Simulation summary

pre-reaction complex of the gas-phase ligand exchange AlH2(CH3) + BH3 → AlH3 + BH2CH3, in the singlet electronic state | ωB97X-D3(BJ) | B-C distance (bond that the reaction forms): 3.50 Å | B-C Mayer bond order (bond that the reaction forms): 0.00